Simulation summary

| Compound | Symmetry | System | Functional | Remark | Electron affinity (EA) [eV] |
|---|---|---|---|---|---|
| Hg2CdSeS2 | Cmc21 | (110) surface, ending in Hg2S2 over HgCdSeS, from the bulk band edges | r²SCAN+rVV10 | - | 5.0 |
| GaAl7N8 | Cm | (021) surface, ending in Al4N4 over GaAl3N4, from the bulk band edges | DFT-r2SCAN | - | 1.7 |
| tetragonal Al2WO6 | #136 | (101) surface, outermost layer O, subsurface Al, O, O and W, from the bulk band edges | DFT-HSE06 | - | 4.7 |
| green phase BaY2CuO5 | - | (011) surface, outermost layer Cu, subsurface 2 O, from the bulk band edges | DFT-r2SCAN | - | 3.1 |
| hexagonal Ba3(BO3)P | #194 | (11-24) surface, outermost layer O, subsurface Ba, from the bulk band edges | DFT-r2SCAN | The ionisation energy lies outside the usual range, so it may be wrong | -0.1 |
| pyrite-type OsS2 | - | (110) surface, outermost layer S, subsurface Os2S2, from the bulk band edges | DFT-r2SCAN | - | 5.4 |
| AuIn5Te8 | C2 | (100) surface, ending in InTe2 over Te, from the bulk band edges | DFT-HSE06 | - | 4.2 |
| tetragonal Ba2ScO3F | #107 | (100) surface, outermost layer Ba2ScO3F, subsurface Ba2ScO3F, from the bulk band edges | DFT-HSE06 | - | -0.3 |
| scheelite-type BiAsO4 | - | (001) surface, outermost layer 2 O, subsurface BiAs, from the bulk band edges | DFT-HSE06 | - | 4.0 |
| monoclinic KNdGeS4 | #4 | (10-1) surface, outermost layer Nd, subsurface S, from the bulk band edges | DFT-HSE06 | 4f levels left out | 2.4 |
| RbY(SeO3)Cl2 | P-1 | (011) surface, ending in Cl over O, from the bulk band edges | DFT-r2SCAN | - | 2.7 |
| tetragonal Mg3BN3 | #123 | (100) surface, outermost layer half a layer of Mg2N, subsurface MgBN2, from the bulk band edges | DFT-HSE06 | - | 2.0 |
| orthorhombic SrCuV2O7 | #62 | (101) surface, outermost layer 2 O, subsurface Cu (out of CuV), V (out of CuV), 2 O and 2 O, from the bulk band edges | DFT-HSE06 | - | 5.3 |
| monoclinic TaNbO5 | #9 | (010) surface, outermost layer 2 O, subsurface O, from the bulk band edges | DFT-r2SCAN | - | 4.3 |
| orthorhombic ZnPdPt2O6 | #65 | (021) surface, outermost layer 2 O, subsurface O, from the bulk band edges | DFT-r2SCAN | - | 5.1 |
| triclinic Ca2V2O7 | #2 | (001) surface, outermost layer O, subsurface O and O, from the bulk band edges | DFT-HSE06 | - | 4.8 |
| tetragonal YBi(AsO4)2 | #119 | (110) surface, outermost layer 2 O, subsurface YAs, from the bulk band edges | DFT-HSE06 | - | 3.2 |
| delafossite CuCrO2 | - | (01-12) surface, outermost layer O, subsurface CuCr, from the bulk band edges | DFT-HSE06 | - | 2.4 |
| monoclinic Ba2ErCl7 | #14 | (001) surface, outermost layer Cl, subsurface Ba, Cl and Cl, from the bulk band edges | DFT-HSE06 | 4f levels left out | 1.2 |
| CdI2-type MgI2 | - | (10-10) surface, outermost layer I, subsurface Mg, from the bulk band edges | DFT-HSE06 | - | 2.8 |
| monoclinic AgSbSe2F6 | #15 | (100) surface, outermost layer Se, subsurface F, from the bulk band edges | DFT-r2SCAN | - | 4.0 |
| tetragonal BeCdSn2P4 | #82 | (001) surface, outermost layer half a layer of P, subsurface CdSn, from the bulk band edges | DFT-HSE06 | - | 4.0 |
| monoclinic Zn3SeS2 | #9 | (010) surface, outermost layer Zn2SeS, subsurface Zn2S2, from the bulk band edges | DFT-HSE06 | - | 3.6 |
| orthorhombic MgB2C2 | #64 | (001) surface, outermost layer half a layer of Mg, subsurface BC3, B6C2 and BC3, from the bulk band edges | DFT-HSE06 | - | 1.9 |